Simulation summary

amorphous In-Ga oxide (In:Ga = 1:5), Ga atom (bonded to 5 O at 1.88 to 2.05 Å), defect-free, quenched sample 3; r²SCAN with semicore states (remark: such values missed their lab check; a learned potential made the glass; the sign means little, as η is near 1); ⁷¹Ga quadrupolar coupling constant C_Q 23.9 MHz